We ran r2SCAN on CrPt₆Au [P4/mmm, #123] and found that its DOS at the Fermi level (SOC included) is 0.95 per eV per atom.
When Ca₂Pd₃Ga₄Ge [P-4m2, #115] is calculated with r2SCAN, the EFG tensor eigenvalue V_zz for Ca is 1.58 ×10²¹ V/m², the asymmetry parameter η of the Ca EFG tensor is 0.40, the Ca quadrupolar coupling constant C_Q (absolute value) is 1.55 MHz, the highest nuclear quadrupole resonance frequency of calcium is 0.328 MHz, the EFG tensor eigenvalue V_zz for Ge is -7.15 ×10²¹ V/m² and the asymmetry parameter η of the Ge EFG tensor is 0.00.